Calculated properties

At the RPBE level, N on S's site next to P on S's site in 2H-MoS2 (space group P63/mmc) (2H polytype, at the measured lattice, charge 0, C3v symmetry) (remark: the structure may be metastable in r2SCAN) shows a ⟨d(N–Mo)⟩ over 3 Mo neighbors of the defect N of 2.008 angstrom and a d(P–N) at the defect of 2.055 angstrom.